Computed values

When the C2 Si1 Ti1 (11-20) surface in P3m1 (8.0 Å thick film) is calculated with vdW-DF-C09 (remark: doubtful: it includes the strain energy of another functional's geometry), the surface energy is 2.46 J/m².
We ran PET-MAD-S 1.6+D3(BJ) (machine-learned potential) on ordered CdTe0.5Se0.5 in P-4m2 and found that its volume is 31.4 Å³ per atom.
We ran PET-OMat-S (machine-learned potential) on Al1 Co1 Ni1 Ti1 in P4mm and found that its energy of formation is -0.52 eV per atom.
We ran PW91 on a neutral O vacancy in magnesite (MgCO3) in R-3c (40-atom cell, from the pure elements) and found that its defect formation energy is 5.00 eV.
When the Bi2 La1 (110) surface in Cmce (6.9 Å thick film) is calculated with vdW-DF-cx, the work function is 3.44 eV.
When the (11-20) surface of InGaAsSb in P3m1 (8.6 Å film) is calculated with PBEsol, the surface energy is 0.31 J/m².
We ran r2SCAN on the (11-20) surface of ThAl2 in P6/mmm (8.8 Å film) and found that its density of states within about 0.2 eV of the Fermi level is 0.760 states/eV per atom.
We ran PBEsol on a neutral missing N atom (v_N) (site 1 of 3) in C1 Hf2 N7 Ti6 in I4/mmm (32-atom simulation cell, with respect to the elemental phases) and found that its defect formation energy is 3.30 eV.
We ran PBE on the In1 N1 (11-20) surface (5.3 Å thick film) and found that its ionization potential is 5.26 eV.
We ran PBEsol on a film with its surfaces parallel to the (010) planes of B1 Co1 (thickness: approx. 11 Å) and found that its work function is 5.17 eV.
We ran PBEsol on a Ga-on-Si substitution (Ga_Si) (site 1 of 2) in Hf1 O8 Si2 Zr1 in I-4 (site fraction 1/4) (remark: doubtful: it includes the strain energy of another functional's geometry) and found that its substitution energy is 4.67 eV.
We ran PET-OMat-S (machine-learned potential) on Al1 Ga1 P1 Sb1 in P3m1 and found that its bulk modulus is 58 GPa.
When an As-on-Si substitution (As_Si) (next to 4 Pd, 2 Pt and 2 Si) in Pd1 Pt1 Si2 in Pmc2_1 (site fraction 1/16) is calculated with r2SCAN+D3(BJ)-ATM, the density of states within about 0.4 eV of the Fermi level is 0.252 states/eV per atom.
When a two-dimensional (2D) nanosheet of ordered MgI1.25Br0.75 in Cm (1 monolayer) is calculated with PBE+D3(BJ), the ionization potential is 6.39 eV.
Measurements on undoped ZnS (β, zincblende, F-43m) find a band gap of 3.84 eV. We ran TPSS on Sb substituting for S (site 1 of 5) in ZnS in Cm (1 in 15) (remark: doubtful: the moment doesn't fit the electron count, so bands are partly filled on this k-mesh) and found that its calculated widest gap near the Fermi level is 1.386 eV and its calculated gap between filled and empty levels is 0.000 eV.
When the Ag1 P1 S3 (010) surface in C2/m (10.1 Å thick film) is calculated with LAK, the electron affinity is 3.73 eV.